Computed values

1. Na2AgAuF8 [Fmmm]: HSE06 (remark: doubtful: it includes the strain energy of another functional's geometry) ΔE_mix vs. I4/mcm NaAgF4 and I4/mcm NaAuF4 0.742 meV atom⁻¹